DFT results

compound; space group; system; theory; remark; result
Mg7In; Fm-3m, #225; Sn(In), 1 in 8; r²SCAN; -; mean density of states in a window of roughly ±0.4 eV centred on E_F 0.378 states/eV per atom
Sn3Ge3Si5C; Cm, #8; -; MS-PBEl; -; mean density of states in a window of roughly ±0.4 eV centred on E_F 0.087 states/eV per atom
Pd4Ag3; C2/m, #12; -; PBEsol; -; mean density of states in a window of roughly ±0.4 eV centred on E_F 0.898 states/eV per atom
Mg3HfIn4; C2/m, #12; -; r²SCAN; -; mean density of states in a window of roughly ±0.4 eV centred on E_F 0.434 states/eV per atom
ordered Sn0.5Ge0.5; P-4m2, #115; neutral Cu(i), 32-atom cell; r²SCAN; -; mean density of states in a window of roughly ±0.4 eV centred on E_F 0.130 states/eV per atom
La2PdCu3Ge4; P-4m2, #115; -; HSE06; -; mean density of states in a window of roughly ±0.4 eV centred on E_F 0.335 states/eV per atom
Sr2AgZn; P4/mmm, #123; neutral V(Zn), 32-atom cell; r²SCAN; -; mean density of states in a window of roughly ±0.4 eV centred on E_F 0.743 states/eV per atom
PdCuSn; P4/nmm, #129; -; PBEsol; doubtful; mean density of states in a window of roughly ±0.4 eV centred on E_F 0.452 states/eV per atom
rock salt InAs; -; Co(In), 1 in 27; HSE06; doubtful; mean density of states in a window of roughly ±0.4 eV centred on E_F 0.393 states/eV per atom
φ-Mn3Al10; -; Ag(Mn), 1 in 6; r²SCAN; -; "mean density of states in a window of roughly ±0.4 eV centred on E_F 0.373 states/eV per atom; degree of spin polarisation around E_F -14.82 %; total spin magnetic moment of the cell 8.897 μB; largest atomic spin magnetic moment 2.240 μB"
Be15FeCu16; Fm-3m, #225; -; PBEsol+SOC; -; "mean density of states in a window of roughly ±0.4 eV centred on E_F 0.323 states/eV per atom; largest atomic spin magnetic moment 2.074 μB; largest orbital moment magnitude on any atom 0.080 μB"
NbPd14Al; P4/mmm, #123; -; HSE06; -; mean density of states in a window of roughly ±0.4 eV centred on E_F 0.613 states/eV per atom
Y2RuCoSi2; P-4m2, #115; neutral H(i), 24-atom cell; WC; -; mean density of states in a window of roughly ±0.4 eV centred on E_F 0.562 states/eV per atom
WPd2; Immm, #71; neutral V(Pd), 27-atom cell; PBEsol; -; mean density of states in a window of roughly ±0.4 eV centred on E_F 0.584 states/eV per atom
ordered AgTe0.5S0.5; Cmc21, #36; neutral H(i), 32-atom cell; LDA; -; mean density of states in a window of roughly ±0.4 eV centred on E_F 0.192 states/eV per atom
HfZrC; P3m1; O substituting for C, 1 in 9; LDA; -; mean density of states in a window of roughly ±0.4 eV centred on E_F 0.827 states/eV per atom
Ca3LaTi4O12; Pm; -; HSE06; -; mean density of states in a window of roughly ±0.4 eV centred on E_F 0.176 states/eV per atom
IrCoNi4Al6; I4mm, #107; neutral Co(Ni) (site 1 of 4), 24-atom cell; r²SCAN+rVV10; -; "mean density of states in a window of roughly ±0.4 eV centred on E_F 0.393 states/eV per atom; degree of spin polarisation around E_F -4.10 %; total spin magnetic moment of the cell 3.238 μB; largest atomic spin magnetic moment 0.936 μB"
TiV2MoN4; P3m1, #156; -; HSE06; -; mean density of states in a window of roughly ±0.4 eV centred on E_F 0.265 states/eV per atom
HfGe; Fm-3m, #225; -; HLE17; -; mean density of states in a window of roughly ±0.4 eV centred on E_F 0.259 states/eV per atom
Nb5As4; I4/m, #87; substitutional vanadium on the Nb site (12-fold site), 1 in 15; BEEF-vdW; -; mean density of states in a window of roughly ±0.4 eV centred on E_F 0.456 states/eV per atom
Sc2BiSe; R-3m; In substituting for Sc, 1 in 14; HSEsol; -; mean density of states in a window of roughly ±0.4 eV centred on E_F 0.364 states/eV per atom
Cu3Au-type VPt3; -; As(V), 12.5% As; r²SCAN; -; "mean density of states in a window of roughly ±0.4 eV centred on E_F 0.892 states/eV per atom; degree of spin polarisation around E_F 51.34 %; total spin magnetic moment of the cell 10.21 μB; largest atomic spin magnetic moment 1.795 μB"
ordered Sn0.125Ge0.75Si0.125; Cm, #8; neutral V(Ge) (site 10 of 12), 48-atom cell; BEEF-vdW; -; mean density of states in a window of roughly ±0.4 eV centred on E_F 0.136 states/eV per atom